Q: What does r2SCAN give for Ti6IrCu in Pm-3?
A: The average volume per atom is 15.6 Å³ per atom.

Q: What does r2SCAN give for FeSeO4 (iron(II) selenate) in Cmcm, #63 (remark: not the ground state)?
A: The calculated band gap is 0.00 eV.

Task: estimate the PBEsol result for Nb4Zn3 in P6/mmm, #191.
Answer: Voigt–Reuss–Hill shear modulus 98.02 GPa, isotropic Young's modulus in the Voigt–Reuss–Hill (VRH) scheme 247.1 GPa, elastic constant C11 316.4 GPa, elastic constant C12 90.49 GPa, elastic constant C13 105.5 GPa and elastic constant C33 312.5 GPa

Q: What does LAK give for Sn7Si2C3 in P3m1, #156?
A: The calculated band gap is 0.00 eV.

Q: What does r2SCAN give for Ag7Au2Sn3 in P3m1, #156 (constrained to the Ag7Cu2Sn3 lattice)?
A: The electronic DOS in a window of about ±0.4 eV centered on the Fermi energy is 0.299 states/eV per atom.

Task: estimate the HSE06 result for Mn2Ge in P63/mmc, #194 (spin-unpolarized).
Answer: calculated band gap 0.00 eV

Q: What does SevenNet-l3i5+D3(BJ) (machine-learned potential) give for Ca6SO2Br6 in P-31m, #162 (constrained to the Ca6SO2Cl6 lattice)?
A: The Voigt–Reuss–Hill shear modulus is 23.28 GPa, the isotropic Young's modulus in the Voigt–Reuss–Hill (VRH) scheme is 61.71 GPa, the elastic constant C11 is 89.03 GPa, the elastic constant C12 is 45.80 GPa, the elastic constant C13 is 42.73 GPa and the elastic constant C33 is 89.01 GPa.

Task: estimate the r2SCAN result for MoPt3 in Pm-3m (-1.5% biaxial strain in the (001) plane) (remark: doubtful).
Answer: avg. Fermi velocity vF 3.828 10⁵ m/s, total energy per atom referenced to zero strain 7.782 meV atom⁻¹ and average of the two in-plane principal stresses (tension taken as positive) -5.387 GPa

Task: estimate the LDA result for Au2Pd3NiIn2 in Amm2, #38.
Answer: electronic DOS in a window of about ±0.2 eV centered on the Fermi energy 0.341 states/eV per atom

Q: What does PET-OMat-S (machine-learned potential) give for Fe7Rh3PdNi3 in P4mm?
A: The ΔHf is -0.02 eV per atom.

Task: estimate the PBEsol result for Ru4RhNi in P3m1, #156.
Answer: average volume per atom 13.0 Å³ per atom

Q: What does r2SCAN give for Hf4ZrTi3O4 in Cm, #8 (+1.6% biaxial strain parallel to (010), zero out-of-plane strain) (remark: doubtful)?
A: The total energy per atom referenced to zero strain is 9.578 meV atom⁻¹.